First-principles data

| Compound | Space group | System | Theory | Remark | Result |
|---|---|---|---|---|---|
| WPt2SSe5 | P3m1 | - | r2SCAN meta-GGA | - | density of states N(E) averaged over approximately E_F ± 0.2 eV 0.133 states/eV per atom |
| HfZrCu | P4/mmm | on the lattice of HfTiCu | DFT-LDA | - | density of states N(E) averaged over approximately E_F ± 0.2 eV 0.509 states/eV per atom |
| BaCdOSe | P6_3mc | +1.5% biaxial strain in the (0001) plane | r2SCAN+D4 | - | calculated minimum direct band gap 2.048 eV |
| GeSi3 | R3m | +1.6% biaxial strain in the (0001) plane | GGA-PBEsol | - | cell volume per atom 21.1 A^3/atom |
| AlVO4 (aluminum orthovanadate) | Cmcm | - | GGA-PBEsol | - | bulk modulus B_0 114 GPa |
| ZnS2C2O6F6 | R-3 | - | HSE06+D3(BJ) | - | calculated band-gap energy 8.13 eV |
| Hf2TiS6 | P-3m1 | -1% biaxial strain in the (0001) plane | HSE06+D3 | - | calculated band-gap energy 1.19 eV |
| MgZn2WO6 | R3 | - | HSE06 hybrid DFT | - | cell volume per atom 10.7 A^3/atom |
| CaAl2Te4 | Cccm | - | r2SCAN meta-GGA | - | cell volume per atom 32.2 A^3/atom |
| Mg4Ag3PtSb4 | P-43m | - | GGA-PBEsol | - | density of states N(E) averaged over approximately E_F ± 0.4 eV 0.216 states/eV per atom; highest zone-center phonon frequency of the computed cell 240.5 cm^-1 |
| Ta2MoN3 | R32 | - | RPA@r2SCAN | - | formation energy per atom -0.94 eV atom⁻¹ |
| InAl4As4Bi | R3m | - | r2SCAN meta-GGA | - | density 4.734 g/cm³; average nearest-neighbor distance 2.503 Å; unit-cell edge length a 4.166 Å; cell length c 51.20 Å; average nearest-neighbor distance at the 4-coordinate Bi site 2.664 Å |
| Mg2GeSiSb4 | I-4 | - | GGA-PBEsol | - | softest optical mode frequency at q = 0 (negative if unstable) 40.10 cm^-1 |
| NaLiSe | F-43m | - | HSE06 hybrid DFT | - | unit-cell edge length a 6.448 Å; density 2.698 g/cm³; average nearest-neighbor distance 2.792 Å |
| TiV2 | I4/mmm | - | GGA-PBEsol | - | ρ × λ (directional average) 5.962 10⁻¹⁶ Ω m²; in-plane ρ_0 × λ (⊥ c) 5.141 10⁻¹⁶ Ω m²; c-axis resistivity scaling figure of merit (ρ_0λ) 8.765 10⁻¹⁶ Ω m²; Hill-averaged Poisson ratio 0.386; polycrystalline P-wave velocity 5.989 km/s; transverse acoustic velocity v_T in polycrystalline form 2.578 km/s |
| LaCd5 | P6/mmm | - | GGA-PBEsol | - | bulk modulus B_0 66 GPa |
| alpha-platinum(IV) oxide | P6_3mc | -1% biaxial strain in the (0001) plane | rev-vdW-DF2 | - | softest optical mode frequency at q = 0 (negative if unstable) 29.81 cm^-1; direction-averaged lattice contribution to the thermal conductivity at 300 K 264.5 W/m·K; basal-plane (⊥ c) lattice thermal conductivity at T = 300 K 395.2 W/m·K; mean κ_lat of the monoisotopic crystal at T = 300 K 282.2 W/m·K |
| V2CSe2 | R-3m | - | r2SCAN+D3(BJ) | - | softest optical mode frequency at q = 0 (negative if unstable) 111.0 cm^-1 |
| Zr6GaSi | Pm-3 | - | PET-OMat-S (machine-learned potential) | - | shear modulus (VRH average) 37.19 GPa; Young's modulus E in the Hill approximation 99.08 GPa; elastic constant C11 167.0 GPa; elastic constant C12 63.91 GPa; elastic constant C44 29.83 GPa; Hill-averaged Poisson ratio 0.332 |
| LiAlO2 (lithium metaaluminate) | I-42d | - | HSE06 hybrid DFT | - | calculated minimum direct band gap 7.147 eV |
| Y3Sc2InN6 | P3m1 | - | PET-OMat-S (machine-learned potential) | - | softest optical mode frequency at q = 0 (negative if unstable) 72.45 cm^-1 |
| Fe (elemental iron) | Fm-3m | - | WC | doubtful | density of states N(E) averaged over approximately E_F ± 0.2 eV 1.623 states/eV per atom; avg. Fermi velocity v_F 3.741 10⁵ m/s |
| RbCsPtC2 | P3m1 | - | r2SCAN meta-GGA | - | m_e* 0.34 m_0 |
| Ba3SiSeS3O | R3m | - | GGA-PBEsol | - | one-third of the trace of the high-frequency dielectric tensor 4.872; long-wavelength refractive index n_∞ averaged over polarisation directions 2.207; signed birefringence (n_ε − n_ω) -0.181 |